{"compound": "Mg1 O4 Sn1 Zn2", "space_group": "Pm, #6", "method": "PBEsol", "⟨d⟩ from the Sn site to its 4 NNs [Å]": 2.198}
{"compound": "Ge1 N4 Sn2", "space_group": "P21/m, #11", "method": "PBE", "⟨d⟩ from the Sn site to its 4 NNs [Å]": 2.046}
{"compound": "Si4 Sn1", "space_group": "C2/m, #12", "method": "PBEsol", "⟨d⟩ from the Sn site to its 4 NNs [Å]": 2.612}
{"compound": "Ge3 Sn1", "space_group": "C2/m, #12", "method": "PBE", "⟨d⟩ from the Sn site to its 4 NNs [Å]": 2.705}